Calculated properties

formula	symmetry	theory	mean electron mass [m_e]
Mg$_{3}$PbS$_{4}$	R3m	DFT (r2SCAN)	0.83